DFT results

DFT-PBEsol predicts that BaCaGa [P4/nmm] has a resistivity times mean free path, ρλ (in the basal plane) of 15.69 10⁻¹⁶ Ω m², a resistivity times mean free path, ρλ (along c) of 42.67 10⁻¹⁶ Ω m², a Poisson's ratio (Hill average) of 0.266, a longitudinal speed of sound in a polycrystal of 3.066 km/s, a transverse speed of sound in a polycrystal of 1.730 km/s and an elastic Debye temperature of 177.1 K. DFT-r2SCAN gives Au2In [Fd-3m] an energy of formation of -0.1 eV/atom.